{"compound": "L12 Pd3Sn", "method": "WC", "Voigt–Reuss–Hill shear modulus [GPa]": 63.36, "Young's modulus (Voigt–Reuss–Hill average) [GPa]": 169.2, "second-order elastic constant C11 [GPa]": 232.5, "second-order elastic constant C12 [GPa]": 140.0, "second-order elastic constant C44 [GPa]": 78.24, "VRH Poisson's ratio": 0.335}